PBE predicts that ThCr2Si2-type BaPd₂As₂ ((001) plane strained biaxially by +1.2%) has a density of states N(E) averaged over approximately E_F ± 0.2 eV of 0.430 states/eV per atom.
PET-OMat-S (machine-learned potential) predicts that hexagonal Nb₂SeS in P6̄m2, #187 has a volume of 16.8 Å³ per atom.
rSCAN gives monoclinic GeSi₃O₈ in P2/m, #10 a calculated minimum direct band gap of 4.628 eV.
r2SCAN predicts that Sn4S2SeTe in C2/m has a formation enthalpy of -0.35 eV per atom.
PET-OMat-S (machine-learned potential) gives InGaAl2Sb4 in P1 (P1 order with 58% unlike pairs) a formation enthalpy of -0.13 eV per atom.
LDA predicts that tetragonal H₄ScNF₄ in I4/mcm, #140 (at a pressure of 2 GPa) (remark: doubtful) has a direction-averaged hole mass m_h (harmonic mean) of 1.481 m0.
PET-OMAD-S (machine-learned potential) predicts that monoclinic Sc₄InGaN₆ in Cm, #8 has a G_H of 117.1 GPa, a polycrystalline Young's modulus (Hill) of 293.2 GPa, a VRH Poisson's ratio of 0.252, a v_L (polycrystal) of 7.948 km/s, a polycrystalline transverse sound velocity of 4.580 km/s and a Debye temperature Θ_D from the average sound velocity of 678.5 K.
PET-OMat-S (machine-learned potential) gives tetragonal Pb₂HfZrO₆ in I4mm, #107 ((110) plane strained biaxially by -1%) a volume of 14.5 Å³ per atom.